[transition-state theory on PBEsol with r²SCAN+rVV10's prefactor] one In adatom at the A step of Al(111), the step with a square microfacet (remark: the same calculation in r2SCAN+rVV10 missed its lab check on barriers; only a scale, as the barrier is under 3 kT): k_terrace per path for hopping (T = 25 °C) = 4.6e+11 s⁻¹, k_terrace per path for hopping (T = 100 °C) = 5.4e+11 s⁻¹, k_terrace per path for hopping (T = 250 °C) = 6.4e+11 s⁻¹, k_terrace per path for hopping (T = 400 °C) = 7e+11 s⁻¹
[LDA on r²SCAN+rVV10 geometries] free-standing (011) slab of polar orthorhombic (Pca21) HfO2 with 8 cation layers, polar axis ∥ c, H2O adsorbed on both sides (2 per side per 37 Å² cell), the positive side losing 1 H⁺ per cell to the negative side (remark: not checked against measurements; the bare film is only metastable): H2O uptake energy per cell with respect to the clean slab (negative values favor uptake) = -8.423 eV
[LAK on r²SCAN geometries] GaP (F-43m) with S replacing 3.12% of the P atoms (7.7×10²⁰ cm⁻³), periodically doped with neutral impurities, r2SCAN cell parameters from before doping, excluding SOC (remark: not checked against measurements): ΔE_VBM (doped minus undoped, host cores aligned) = -0.070 eV, spectral weight retained by the valence band edge = 98 %, S character at the top of the valence band = 1.3 %, CBM energy of the doped crystal relative to the pristine CBM, after alignment at the host cores = -0.061 eV, CBM spectral weight = 87 %, sulfur character of the conduction band edge = 4.0 %
[r²SCAN+rVV10] 2-atom Sn cluster on the Rh(111) surface, most stable configuration found, no reaction with the surface (remark: this method missed its lab check; the slab's magnetism may be an artefact): cluster binding energy per atom vs. separated adatoms on the surface (positive = bound) = 0.05 eV, energy required to detach a single atom from the cluster onto the bare surface as an isolated adatom = 0.11 eV, per-atom atomization energy of the supported cluster, to free atoms and the bare surface = 4.98 eV
[r²SCAN on HSE06 geometries] wurtzite gallium(III) nitride, tungsten in an interstitial position, charge state +2, S = 1, approximately Cs symmetry: total spin population on the Ga atoms = 0.15 electrons, total spin population on the N atoms = 0.43 electrons, total spin population on the W atoms = 1.43 electrons
[rev-vdW-DF2] in-plane N_Te–N_Te neighbour pair in unsupported monolayer 2H-MoTe2 (remark: such values missed their lab check): (2-/-) charge transition level above the VBM = 1.39 eV, (2-/-) charge transition level below the CBM = -0.28 eV, position of the -1/-2 defect transition level relative to E_vac = -3.69 eV
[r2SCAN meta-GGA] amorphous In-Ga-Zn oxide (In:Ga:Zn = 1:1:4), Zn atom (bonded to 4 O at 1.91 to 2.09 Å) (the higher in coupling of 2 such), defect-free, quenched sample 6 (remark: such values missed their lab check; a learned potential made the glass): electric quadrupole interaction constant C_Q(⁶⁷Zn) = 22.9 MHz, EFG asymmetry parameter η = 0.43
[rev-vdW-DF2] reaction Cu(hfac)(vtms)* → Cu(CF3C(O)CC(CF3)O)(vtms)* + H* on Al-terminated θ-CuAl2(001) precovered with 15.9 Al per nm², 1.83 nm² cell, hfac: hexafluoroacetylacetonate, vtms: vinyltrimethylsilane, SiC5H12 (remark: this method missed its lab check on clean surfaces' barriers; the barrier may be far too high, as the path may not begin at the reactant's lowest pose): transition-state energy referenced to the vapour-phase reactant = -0.50 eV
[transition-state theory on RPBE] one adsorbed Ir atom on an Mg(0001) substrate (remark: the same calculation in r2SCAN+rVV10 missed its lab check on barriers; the adatom is metastable, as it's lower once it enters or rearranges the surface; the prefactor is assumed, and may be tenfold off; only a scale, as the barrier is under 3 kT): rate per path of the adatom exchange mechanism with a surface-layer atom at 250 °C = 8e+11 s⁻¹, rate per path of the adatom exchange mechanism with a surface-layer atom at 400 °C = 1.8e+12 s⁻¹
[r2SCAN meta-GGA] a Ge vacancy near the interface of SiO2 on Si0.75Ge0.25(110) strained to Si, 6.8 Å into the Si0.75Ge0.25 from interface 1, at a site bonded to 1 Ge + 3 Si (remark: one site in one model; one charge is only metastable; the defect moves or rebonds away from this site; the same calculation in HSE06 missed its lab check): defect transition level (-2/-3) above E_V of Si0.75Ge0.25 = 1.01 eV
[r2SCAN meta-GGA] amorphous In-Ga oxide (In:Ga = 2:1), O atom (bonded to 4 In; 3.44 Å from the defect) at an O vacancy (charge 0; the missing O was bonded to 1 In and 2 Ga; nearest metals In at 1.5 Å, Ga at 1.9 Å, In at 3.2 Å, Ga at 3.2 Å and Ga at 3.4 Å) (remark: such values missed their lab check; a learned potential made the glass; includes a lasting rearrangement of the glass): ¹⁷O quadrupolar coupling constant C_Q = 0.80 MHz, EFG asymmetry parameter η = 0.61
[PBEsol ΔSCF on r²SCAN+rVV10 geometries] clean In2O3(111) (bixbyite, space group Ia-3), Zr atom (in Cl3Zr; bonded to 3 Cl, and to 3 O of the surface) of reacted ZrCl4 (split into Cl3Zr (on In and O) and Cl (on In)), surface concentration Γ = 0.56 nm⁻² (remark: its lab check passed, but had no case like this; its calibration, in a metal, may not carry over; other products may be lower; less sure for a transition metal in a compound): binding energy E_b of the zirconium 3d5/2 level with respect to the vacuum level of the surface without adsorbates (calibrated to one measured line) = 187.02 eV